DFT results

According to vdW-DF2, a 2D slab of SnO$_2$ (-1% in-plane uniaxial strain perpendicular to the shortest lattice vector) has an ionization potential of 8.66 eV.
According to DFT (PBEsol), B11 TiCu (+0.75% strain applied along the [110] axis) (remark: doubtful: the cell may not be fully relaxed) has a uniaxial stress, positive in tension of 1.181 GPa.
According to DFT (PBEsol), tetragonal InTaO$_4$ (No. 115) (at p = 2 GPa) has a lattice constant a of 3.496 Å, a lattice constant c of 5.386 Å, a density of 9.073 g/cm³, a mean distance to the nearest neighbour of 2.018 Å and a mean distance from the Ta site to its 4 nearest neighbours of 1.956 Å.
At the rev-vdW-DF2 level, trigonal Ge$_2$InSbTe$_5$ (No. 164) shows a volume of 29.8 Å³ per atom.